Simulation summary

According to r2SCAN+rVV10, the etch step (*Si)2(*SiI)SiI + H(g) → Si-H-Si, with the radical bridging the two atoms whose bond has parted (H• breaking the Si-Si back bond) on (2×1) Si(100) with one iodine atom chemisorbed on each atom of the surface dimers (1.18 nm² surface cell) (remark: includes the strain of a crowded layer; its k-points omit Γ, so the gap may be too wide) has an E_HOMO − E_vac of the slab before reaction of -5.53 eV, a slab LUMO energy vs. vacuum before the reaction step of -4.13 eV, a top of the slab's occupied states relative to vacuum at the end of the step, with any evolved gas removed of -4.63 eV and a lowest unoccupied orbital energy ε_LUMO of the slab relative to E_vac (post-step, any volatile product removed) of -4.23 eV.
According to r2SCAN+rVV10, the etch step (*O)3Si(OH) + H2O(g) + H2O(g) → (*O)2Si(OH)2 + *OH + H2O(g) (H2O breaking the Si-O back bond, with a second H2O as the proton's relay) on α-cristobalite SiO2(101) with 4.9 NH2 per nm² (1.63 nm² surface cell) (remark: the surface is metastable, as it has a lower form) has a top of the slab's occupied states relative to vacuum at the end of the step, with any evolved gas removed of -5.92 eV, a lowest unoccupied orbital energy ε_LUMO of the slab relative to E_vac (post-step, any volatile product removed) of -0.55 eV and a change in supercell dipole along the outward surface normal, from the pre-reaction surface to the post-reaction surface free of gaseous products of 0.22 e Å.